According to DFT-PBEsol, the (11-20) surface of LaPt2PdSi2 (P-3m1) (10.5 Å film) has a surface energy of 1.6 J/m².